Computed values

monoclinic Ca$_3$Ga$_2$P$_4$ (No. 15) by r²SCAN+rVV10 → incompressibility 62 GPa